According to PBEsol, the (110) surface plane of RhCo4Ga5 (space group P4/mmm, #123) (8.2 Å thin film) has a magnetic moment per atom of 0.01 Bohr magnetons per atom. According to vdW-DF-C09, an iridium dopant on a platinum site in PtSi2 (space group Pnnm, #58) (substitution level 1/8) (remark: doubtful: it includes the strain energy of another functional's geometry) has a ΔE_sub of 0.04 eV. According to HSE06+D3(BJ), Bi substituting for S (site 5 of 7) in Ta2W2S7Te (space group P3m1) (1 in 21) has an electronic DOS in a window of about ±0.4 eV centered on the Fermi energy of 0.201 states/eV per atom. At the TASK level, a zirconium dopant on a gadolinium site in M-type GdTaO4 (space group C2/c, #15) (substitution level 1/4) shows a net μ_spin per cell of 22 Bohr magnetons and a maximum local spin moment of 6.752 Bohr magnetons. At the HSE06 level, the (11-20) surface of GdTlSe2 (space group R-3m) (8.3 Å film) shows a calculated E_gap of 2.09 eV. According to M06-HF, a selenium dopant on a sulfur site in rocksalt PbS (12.5% Se doping) has a calculated widest gap in the density of states around EF of 5.338 eV and a calculated HOMO-LUMO gap of 5.338 eV. In experiments on undoped PbS (cubic, Fm-3m), the band gap is 0.41 eV (298 K). At the PBEsol level, a manganese dopant on a tungsten site (site 3 of 3) in TaW6 (space group I4/mmm, #139) (substitution level 1/30) shows a lattice parameter a of 3.160 angstrom, a lattice constant c of 22.16 angstrom, an average distance from the dopant site to its 8 nearest neighbors of 2.709 angstrom and a change in cell volume per atom of -0.718 %. At the vdW-DF2 level, an aluminum dopant on a boron site in Pt3B (space group P2221, #17) (substitution level 1/8) (remark: doubtful: it includes the strain energy of another functional's geometry) shows a ΔE_sub of -0.90 eV. At the PBEsol+DMFT level, HfMnO4 (space group P2/c, #13) (remark: not the ground state) shows a highest long-lived on-site d-electron moment in the paramagnetic (PM) phase of 2.932 Bohr magnetons and a largest instantaneous d-shell magnetic moment of 3.127 Bohr magnetons. At the PET-OMat-S (machine-learned potential) level, CaLaCo4Ge4 (space group P4/mmm, #123) shows a B0 of 98 GPa. According to HISS, the (110) surface plane of B2 ScIr (11.3 Å thin film) has a calculated E_gap of 0.00 eV. At the r²SCAN level, TaNb2Ru5 (space group Pbam) shows a lattice parameter a of 5.412 angstrom, a length of lattice vector b of 10.48 angstrom and a lattice constant c of 4.299 angstrom. According to N12, neutral antisite phosphorus on the selenium sublattice in CuGePSe (space group R3m, #160) (periodic cell with 28 atoms) has an electronic DOS in a window of about ±0.4 eV centered on the Fermi energy of 0.229 states/eV per atom. According to LDA, Ba3Au (space group R-3m, #166) (remark: without LO-TO splitting) has a highest phonon wavenumber at q = 0 (without LO–TO splitting) of 119 cm⁻¹. According to r²SCAN, neutral interstitial carbon in CeCr2CSi2 (space group P4/mmm, #123) (24 atoms per supercell, pure elements as reference) (remark: doubtful: the cells may be in different spin or electronic states, so their differences needn't come from the stated change) has a defect formation enthalpy ΔHf of 2.13 eV. At the SCAN+rVV10 level, a neutral cadmium-site vacancy in CdIn2Se4 (space group I-42m, #121) (periodic cell with 28 atoms) (remark: doubtful: the cell, or its vacuum, may be too small for this result) shows a calculated widest gap in the density of states around EF of 0.317 eV and a calculated HOMO-LUMO gap of 0.317 eV. In experiments on undoped CdIn2Se4 (α, P-42m), the band gap is 1.51 eV (indirect, absorption edge). According to HSE06, the (100) surface plane of FePdP (space group P4/nmm, #129) (10.8 Å thin film) has a magnetic moment per atom of 0.75 Bohr magnetons per atom. According to r²SCAN, an indium dopant on a gallium site in Mg2Rh5GaB2 (space group P4/mbm, #127) (substitution level 1/4) has a lattice parameter a of 9.391 angstrom, a lattice constant c of 2.921 angstrom, an average distance from the dopant site to its 8 nearest neighbors of 2.650 angstrom and a change in cell volume per atom of 1.604 %. According to r²SCAN, a neutral gallium-site vacancy in Ta6GaSb (space group Pm-3, #200) (periodic cell with 32 atoms) has an average outward displacement of the defect's nearest neighbors of 0.010 angstrom and a largest atomic shift in the host crystal of 0.011 angstrom. According to MACE-MPA-0 (machine-learned potential), Y5SiTe5 (space group C2/m, #12) has an elastic Debye temperature θD of 255.2 K. According to PBEsol, a gallium dopant on an aluminum site in TiMo2Al (space group F-43m, #216) (substitution level 1/16) has a ΔE_sub of 0.01 eV. At the r²SCAN level, TiTaCo2Al4 (space group P4mm, #99) shows a lattice parameter a of 3.832 angstrom, a lattice constant c of 7.831 angstrom, a D_calc of 6.564 g/cm3, an average nearest-neighbor distance of 2.560 angstrom and a mean bond length at the Co site for 12-fold coordination of 2.588 angstrom. According to AM05, the (101) surface plane of Zr4PtGa (space group P4/mcc, #124) (8.4 Å thin film) has an electronic DOS in a window of about ±0.2 eV centered on the Fermi energy of 1.107 states/eV per atom. According to r²SCAN, a neutral tin-site vacancy (next to 6 S) in a sheet of TaSn3S6Se2 (periodic cell with 36 atoms) (remark: doubtful) has a WF of 6.38 eV.